First-principles data

Calculations on substitutional In on the Pb site (In(Pb)) in cubic PbS2 in #205 (1-in-16 replacement) with hybrid DFT (HSE06) (remark: doubtful: it includes the strain energy of another functional's geometry) yield a substitution energy of 0.6 eV.